Simulation summary

the reaction Al(CH3CH(CH2)CH3)2(Cp)* → Al(CH3CH(CH2)CH3)(Cp)* + CH3CH(CH2)CH3* on Al/Ir-terminated IrAl(110) | optB88-vdW//rev-vdW-DF2 (remark: the same calculation in rev-vdW-DF2 missed its lab check; an adsorbate's ring lies on the surface, and has nearly left its metal) | activation barrier from the adsorbed reactant: 0.50 eV
monolayer MoS₂ with 1.4 H per nm² added, recoil ejection of H from the surface, outermost H coordinated to 1 S of the surface, kicked straight out along the normal, lateral cell area 1.40 nm², 0 K | RPBE on r2SCAN geometries (remark: not checked against measurements) | frozen-atom removal energy (to take neutral H far away with every atom frozen): 1.04 eV
hafnon (hafnium orthosilicate), aluminum-phosphorus pair (Al_Si–P_Si), charge -1, spin 1/2, about C1 symmetry, nucleus: O with 1 P at 1.60 Å and 2 Hf at 2.24 to 2.27 Å, 1.6 Å from the atom with the most spin | HSE (remark: this charge is never the stable one) | principal ¹⁷O hyperfine value (smallest in size): -11.4 MHz | principal ¹⁷O hyperfine value (middle in size): -11.7 MHz | principal ¹⁷O hyperfine value (largest in size): -23.2 MHz | core-polarization part of the isotropic ¹⁷O hyperfine coupling: 2.36 MHz
SiH₂Cl₂ on GaN(10-10) with every top Ga capped by one OH and every top N capped by one H, coverage 1.01 per nm², reacted: split into SiOH3Cl (with OH from the surface, unbound) and Cl (on Ga), 1 Si-Cl bond opened | rev-vdW-DF2//r2SCAN+rVV10 (remark: not checked against measurements; other products may be lower) | reactive adsorption energy from the gas (negative if exothermic): -1.34 eV
amorphous HfO₂ with 6.7 F atoms/nm², C atom (bonded to 3 H and In; C-In 2.19 Å) of intact adsorbed InMe3, adsorbate coverage of 0.84 per nm² | r2SCAN on r2SCAN+rVV10 geometries (remark: one small patch, and a learned potential made the glass; the surface is metastable, as it has a lower form) | Bader charge of C (ground state): -0.47 e | Bader charge of C (with the core hole, counting its charge): -1.21 e | adsorbate's gain of Bader electrons with the core hole (which overstates the charge transfer): 0.12
tetragonal germania, Sᵢ diffusion, path: the lowest for long-range travel along one line, charge +2 | GGA-PBEsol (remark: not checked against measurements) | migration barrier: 2.07 eV
molybdenum (space group Im-3m), calcium diffusing by the vacancy mechanism, substitutional on the Mo site, paired with V_Mo | PBEsol on r2SCAN geometries (remark: not checked against measurements) | migration barrier (in all three dimensions): 1.53 eV | top of the highest hop in which the guest moves (above the lowest guest-vacancy pair): 0.27 eV | solute-vacancy binding energy (positive if they attract): 0.52 eV
4H-silicon carbide (space group P6₃mc), osmium atom occupying a silicon lattice site (Os_Si), 4H polytype, charge +1, spin 1/2, on the quasi-cubic site of Si, about Cs symmetry, nucleus: Si with 4 C at 1.87 to 1.91 Å, 3.11 Å from the atom with the most spin, mean of 4 alike | PBEsol on HSE06 geometries | net spin on the atom (in its Voronoi cell): 0.019 electrons
hydroxylated (101) face of α-cristobalite SiO₂ with 4.9 OH nm⁻² present as single silanols, gain peak (mostly the umbrella of CH3 bonded to Si) in the infrared difference spectrum (after less before, reacting groups only, field normal to the surface, 20 cm-1 line width) of the step O-H* + SiMe3(NC4H8) → O-SiMe2(NC4H8)* + CH4, simulation cell of 1.6 nm² | r2SCAN+rVV10 (remark: not checked against measurements; the product may have lower forms) | infrared intensity gained (per cell, as that of one line of the same height): 22 km/mol
initially bare cubic TaN(100), then modified (added F: 2.6 per nm²), recoil ejection of F from the surface, outermost F coordinated to 1 Ta of the surface, kicked straight out along the normal, lateral cell area 0.77 nm², 0 K | PBEsol on r2SCAN geometries (remark: not checked against measurements) | frozen-atom removal energy (to take neutral F far away with every atom frozen): 6.33 eV
HfF₄(100) surface with one added formula unit of HfF₄, reaction HfH2* + F* + H2(g) → HfH3* + HF(g) at the added Hf atom (originally bonded to 6 F), cell area 1.52 nm² | r2SCAN+rVV10 (remark: not checked against measurements) | reaction energy of the ligand's uptake: 2.06 eV
Hf₀.₅Zr₀.₅O₂ in the polar orthorhombic (Pca2₁) phase with anion-site N (3.12%) and compensating vacancies on 1.56% of the O sites, (001) film, 0% biaxial strain, Hf₁₆Zr₁₆O₆₁N₂ SQS cell, homogeneous polarization switching with polar and spacer layers interchanged | GGA-PBEsol (remark: the same calculation in r2SCAN+rVV10 missed its lab check; real films switch at far lower fields) | intrinsic coercive field from the path's steepest slope (forward): 13.0 MV/cm | intrinsic coercive field from the path's steepest slope (backward): 8.2 MV/cm
amorphous 1:3:2 indium-gallium-zinc oxide, O atom (bonded to 2 Ga and 1 Zn at 1.85 to 2.00 Å), defect-free quenched configuration #8 | r2SCAN with semicore states (remark: such values missed their lab check; a learned potential made the glass) | quadrupole coupling C_Q of ¹⁷O: 5.00 MHz
monoclinic gallium(III) oxide, native oxygen interstitial (Oᵢ), total spin moment of 0 μB in the 0 charge state and 1 μB in the -1 charge state, with a metastable structure in the 0 charge state | r²SCAN (remark: one charge is never the lowest (negative U); one vibration describes it poorly; from an extrapolated curve; such barriers missed their lab check, and real ones can be far lower) | classical capture barrier from the configuration-coordinate curves (electron capture at charge 0): 0.68 eV | Marcus capture barrier (electron capture at charge 0): 0.43 eV
Mo3Si (space group Pm-3n), Ir on Mo's site | r²SCAN | Bader charge of Ir: -1.15 e | magnetic moment of Ir: 0 μB | relaxation volume: -0.5 Å³ | shortest Ir-Mo distance: 2.49 Å | shortest Ir-Si distance: 2.72 Å
In-Zn-O in the amorphous phase (In:Zn at. ratio 1:3), O atom (bonded to 4 Zn; 2.56 Å from the defect) at an O vacancy holding two H (charge 0; as two H on metals; the missing O was bonded to 1 In and 3 Zn; nearest metals In at 2.0 Å, Zn at 2.1 Å, Zn at 2.1 Å, Zn at 2.3 Å and In at 3.3 Å) | LAK on r2SCAN geometries (remark: such values missed their lab check; a learned potential made the glass) | quadrupole coupling C_Q of ¹⁷O: 2.28 MHz